When copper replacing zinc (site 2 of 5) in triclinic Cd$_2$Zn$_5$Te$_7$ [P1, No. 1] (on 1 of 10 sublattice sites) is calculated with DFT (PBEsol), the theoretical widest gap near the Fermi level is 0.918 eV and the theoretical gap between filled and empty levels is 0.000 eV.
We ran DFT (PBEsol) on monoclinic RhPO$_5$ [C2/c, No. 15] and found that its density of states within about 0.4 eV of the Fermi level is 0.540 states/eV per atom and its largest spin moment on one atom is 0.000 μB.
When a neutral missing oxygen atom (site 2 of 3) in tetragonal BaLaTi$_2$O$_6$ [P4/mmm, No. 123] (30 atoms per supercell) is calculated with hybrid DFT (HSE06), the density of states within about 0.4 eV of the Fermi level is 0.271 states/eV per atom.
When monoclinic RbAg$_2$AuSe$_2$ [C2/m, No. 12] is calculated with vdW-DF (remark: doubtful: it relaxed to a cell whose proportions differ from the given one's by over 8%), the longitudinal speed of sound in a polycrystal is 2.321 km/s, the transverse speed of sound in a polycrystal is 1.278 km/s and the elastic Debye temperature is 134.4 K.
We ran DFT-LDA on the (101) surface of tetragonal Ti$_3$WNi$_2$ [P4/mmm, No. 123] (11.7 Å thick film) (remark: doubtful: it includes the strain energy of another functional's geometry) and found that its surface energy is 3.00 J/m².
We ran DFT (r2SCAN) on a neutral Ge vacancy in La2Cu3Ge [Fmmm] (36-atom cell) and found that its mean outward shift of the defect site's first shell of neighbours is 0.113 Å and its largest shift of a host atom is 0.127 Å.
When neutral oxygen at an interstitial site in orthorhombic SrAl [Cmcm, No. 63] (Al-rich limit, 32-atom supercell) is calculated with DFT (PBEsol), the formation energy is -4.89 eV.
We ran hybrid DFT (HSE06) on the (11$\bar{2}$0) surface of rhombohedral Ti$_4$TaRu$_3$Cu$_2$ [R3m, No. 160] (6.5 Å thick film) and found that its theoretical band gap is 0.00 eV.
We ran r²SCAN+D3(BJ)-ATM on indium replacing mercury in trigonal MgHgZnSe$_3$ [P3m1, No. 156] (on 1 of 4 sublattice sites) and found that its substitution energy is -0.07 eV.
When a sheet of HfBiTe [R-3m] (3 layers) is calculated with mBEEF, the density of states within about 0.2 eV of the Fermi level is 0.434 states/eV per atom.
We ran SevenNet-0 (machine-learned potential) on tetragonal LiCu$_2$TaSe$_4$ [P$\bar{4}$2m, No. 111] and found that its shear modulus (Hill average) is 9.39 GPa, its Young's modulus (Hill average) is 23.96 GPa, its elastic constant C11 is 49.05 GPa, its elastic constant C12 is 14.02 GPa, its elastic constant C13 is 4.94 GPa and its elastic constant C33 is 25.55 GPa.
We ran SevenNet-0+D3(BJ) (machine-learned potential) on nitrogen replacing oxygen (site 1 of 3) in rhombohedral CdO [R3m, No. 160] (on 1 of 12 sublattice sites) and found that its substitution energy is 4.27 eV.
We ran hybrid DFT (HSE06) on Ti2Rh6B [Fm-3m] and found that its density of states within about 0.4 eV of the Fermi level is 0.411 states/eV per atom.
When orthorhombic V$_{11}$Ir [Immm, No. 71] is calculated with DFT (r2SCAN), the formation energy is -0.21 eV per atom.
We ran DFT (r2SCAN) on tin replacing indium in cubic Hf$_6$In$_2$S [Fm$\bar{3}$m, No. 225] (on 1 of 8 sublattice sites) and found that its lattice constant a is 9.176 Å, its mean distance from the doped site to its 12 nearest neighbours is 3.226 Å and its change in volume per atom is -0.110 %.
We ran DFT-LDA on the (100) surface of HfZrCN [I-4m2] (6.9 Å film) and found that its work function is 3.04 eV.
We ran SevenNet-l3i5 (machine-learned potential) on a neutral Os vacancy in OsClBr3 [Cc] (30-atom cell, from the pure elements) (remark: doubtful: it includes the strain energy of another functional's geometry) and found that its formation energy is 0.99 eV.
We ran vdW-DF3-opt1 on neutral hydrogen at an interstitial site in tetragonal Sr$_2$Rh$_3$CuGa$_4$ [P$\bar{4}$m2, No. 115] (30-atom simulation cell, with respect to the elemental phases) (remark: doubtful: it includes the strain energy of another functional's geometry) and found that its formation energy is 0.01 eV.
We ran r²SCAN+rVV10 on platinum replacing palladium in trigonal TiPdTe$_4$ [P$\bar{3}$m1, No. 164] (on 1 of 4 sublattice sites) and found that its substitution energy is -0.35 eV.
We ran hybrid DFT (HSE06) on the (101) surface of tetragonal Mg$_4$ScZn$_5$ [P4/mmm, No. 123] (12.8 Å thick film) (remark: doubtful) and found that its density of states within about 0.2 eV of the Fermi level is 0.368 states/eV per atom.
When tetragonal Ta$_3$Ru$_2$Al [P4/mmm, No. 123] is calculated with DFT (r2SCAN), the formation energy is -0.29 eV per atom.
When monoclinic Ca$_8$CuNi$_3$ [Pm, No. 6] is calculated with DFT (r2SCAN), the formation energy is -0.08 eV per atom.
We ran DFT (r2SCAN) on a film with its surfaces parallel to the (100) planes of BaZrN$_2$ (t ≈ 10 Å, outermost Ba atoms replaced with Sr) and found that its ionization energy is 2.99 eV.
We ran DFT-LDA on monoclinic InGa$_3$Se$_3$S [Pm, No. 6] and found that its electron effective mass is 0.12 electron masses.